DFT results

When ZrCoIn5 (P4/mmm) is calculated with r²SCAN, the CIELAB lightness L* is 79, the a* value is -3, the b* coordinate in CIELAB colour space is -2 and the CIELAB chroma is 4.

When CaRhGa₂ (Pnma) is calculated with r²SCAN, the CIELAB lightness L* is 77, the a* value is 2, the b* coordinate in CIELAB colour space is 4 and the CIELAB chroma is 4.

When La₂RhIn₈ (P4/mmm) is calculated with r²SCAN, the CIELAB lightness L* is 85, the a* value is -2, the b* coordinate in CIELAB colour space is 5 and the CIELAB chroma is 6.

We ran r²SCAN+rVV10 on La₃PSe₂ (C2/m) and found that its CIELAB lightness L* is 44, its a* value is -6, its b* coordinate in CIELAB colour space is -19 and its CIELAB chroma is 20.